DFT results

reaction Ru(tmm)* → Ru* + tmm* on Ru(10-11), tmm: trimethylenemethane
functional: RPBE//rev-vdW-DF2
remark: this method puts whole depositions too far uphill
reaction energy E<sub>rxn</sub>, non-interacting separate adsorbates: 0.04 eV